ωB97M-V//ωB97X-D3(BJ) run on gaseous Al(OEt)2, name: diethoxoaluminium finished: Al 3s share of the orbital emptied by vertical ionization = 48 %, Al 3p share of the orbital emptied by vertical ionization = 26 %, O 2p share of the orbital emptied by vertical ionization = 14 %, share of the orbital emptied by vertical ionization that lies outside the free atoms' occupied shells = 6 %, root-mean-square radius of the orbital emptied by vertical ionization = 1.7 Å
r2SCAN+rVV10//rev-vdW-DF2 run on BH2OC(CF3)(CHC(CF3)(O)) on the (0001) surface of ruthenium (remark: the same calculation in rev-vdW-DF2 missed its lab check on binding energies) finished: harmonic free energy of adsorption at 10 Pa (200 °C) = -2.53 eV, harmonic free energy of adsorption at 10 Pa (300 °C) = -2.22 eV, harmonic free energy of adsorption at 10 Pa (400 °C) = -1.91 eV
DFT-r2SCAN run on hydrogen substituting for oxygen (H_O) in amorphous InGaZnO4 generated with a cooling rate of 3 K/ps, charge +1, H coordinated by Zn at 1.81 Å and In at 1.89 Å, nearest-neighbour O of H at 2.72 Å (remark: a learned potential made the glass; this method's wavenumbers just missed their lab check) finished: highest harmonic wavenumber of H = 1375 cm-1, Bader charge of H = -0.46 e
HSE06 ΔSCF on r2SCAN geometries run on amorphous mixed oxide of indium, gallium and zinc in the atomic proportions 3:1:1, In atom (neighbours O at 2.04, 2.22, 2.23, 2.32 and 2.43 Å; H at 1.80 Å; nearest metal Ga at 2.93 Å; 1.8 Å from the defect) at an O vacancy holding one H (charge +1; as H on metal; the missing O was bonded to 2 In and 1 Zn; nearest metals In at 1.8 Å, Zn at 1.9 Å, In at 2.1 Å, In at 3.3 Å and Zn at 3.4 Å) (remark: not checked against measurements; a learned potential made the glass; includes a lasting rearrangement of the glass; without the cell's charged background, about 0.2 eV higher per unit of positive charge) finished: core-level In 3d binding-energy shift (relative to its element's mean in the defect-free film) = 0.12 eV
PBEsol on HSE06 geometries run on α-quartz silicon dioxide (P3221, #154), C–Ga defect pair (C_{O}–Ga_{Si}), charge -1, spin 1, about C1 symmetry, nucleus: O with 1 Si at 1.57 Å and 1 Ga at 1.82 Å, 2.97 Å from the atom with the most spin finished: isotropic ¹⁷O hyperfine coupling a = -11.6 MHz, axial ¹⁷O hyperfine coupling b (A∥ = a + 2b) = -1.83 MHz, quadrupole coupling eQVzz/h of ¹⁷O = -4.27 MHz, net spin on the atom (in its Voronoi cell) = 0.028 electrons
ωB97M-V//ωB97X-D3(BJ) run on the gas-phase dissociation LaCl2Br⁺ → LaCl2⁺ + Br (remark: not checked against measurements) finished: dissociation energy at 0 K = 0.79 eV
rev-vdW-DF2 run on SiHCH3 on the Si-terminated PtSi(011) surface (axes b < a < c) finished: net Bader charge on the adsorbate = 0.46 e, work function change on adsorption (one adsorbate per 1.58 nm²) = -0.27 eV, highest harmonic wavenumber of the adsorbate = 3033 cm-1
ωB97X-D3(BJ) run on gaseous RuBr(CO)4⁺, singlet, cation of: bromotetracarbonylruthenium finished: Hirshfeld charge on the Ru atom = 0.43 e, Hirshfeld charge on the Br atom = -0.08 e, least positive Hirshfeld charge on one carbonyl ligand = 0.14 e, most positive Hirshfeld charge on one carbonyl ligand = 0.18 e